r²SCAN gives monoclinic InLi₆N₃ in No. 12 a formation enthalpy of -0.44 eV per atom.
r2SCAN+D4 gives orthorhombic germanium(II) sulfide in No. 62 a formation enthalpy of -0.28 eV per atom. As measured, GeS (Pnma) has a formation enthalpy of -69 kJ/mol, or -0.358 eV/atom (orthorhombic).
r²SCAN gives HoNi6Pt24Pb in Pm a formation enthalpy of -0.14 eV per atom.
r²SCAN gives tetragonal IrKGe in No. 129 a formation enthalpy of -0.38 eV per atom.
DFT-LDA gives monoclinic GaIr₅Ta₄ in No. 12 a formation enthalpy of -0.55 eV per atom.
r²SCAN predicts that Li2Cu2Mg2PH4Cl9 in P1 has a formation enthalpy of -1.24 eV per atom.
r²SCAN predicts that triclinic Pt₈Ge₅As₃Se₈ in No. 1 has a formation enthalpy of -0.53 eV per atom.
r2SCAN+rVV10 predicts that KGaGe4Se10 in I-4 has a formation enthalpy of -0.46 eV per atom.
r²SCAN predicts that orthorhombic NbCaO₃ in No. 62 has a formation enthalpy of -3.06 eV per atom.
vdW-DF-cx predicts that orthorhombic CsSi₃BP₄ in No. 57 has a formation enthalpy of -0.32 eV per atom.
GGA-PBEsol predicts that orthorhombic W₈Ta₃N₁₈ in No. 38 has a formation enthalpy of -0.71 eV per atom.
r²SCAN predicts that Ta5W5Au4 in Cmmm has a formation enthalpy of -0.10 eV per atom.
r²SCAN predicts that tetragonal SiB₂S in No. 122 has a formation enthalpy of -0.05 eV per atom.
HSE gives tetragonal Ni₃ZnO₄ in No. 139 a formation enthalpy of -1.46 eV per atom.
r²SCAN predicts that trigonal Pa₂KP₃ in No. 164 has a formation enthalpy of -1.17 eV per atom.
r²SCAN predicts that monoclinic RhP₂O₆ in No. 15 has a formation enthalpy of -1.90 eV per atom.
r2SCANh gives Mg3SeS2 in Cc a formation enthalpy of -1.61 eV per atom.
r²SCAN predicts that CuAl2-type iron digermanide has a formation enthalpy of 0.10 eV per atom.
r2SCAN+D4 predicts that rhombohedral ZrGeSi₂Te₆ in No. 146 has a formation enthalpy of -0.38 eV per atom.
optB86b-vdW gives tetradymite-type Sb₂Te₂Se in No. 166 a formation enthalpy of -0.18 eV per atom.
r²SCAN predicts that triclinic Ca₁₀CO₂₇P₆ in No. 1 has a formation enthalpy of -3.07 eV per atom.
r²SCAN gives hexagonal Be₂MgN₂ in No. 194 a formation enthalpy of -1.14 eV per atom.
r2SCAN+rVV10 predicts that monoclinic GeTeSe in No. 9 has a formation enthalpy of -0.15 eV per atom.
r²SCAN predicts that monoclinic OsSnPtTe₂S in No. 4 has a formation enthalpy of -0.34 eV per atom.